Calculated properties

According to DFT (PBEsol), SnPbGe2P2As2 in Cm (2 + 2 superlattice) has a mean bond length at the Sn site for 5-fold coordination of 2.719 Å and a mean bond length at the Pb site for 5-fold coordination of 2.872 Å.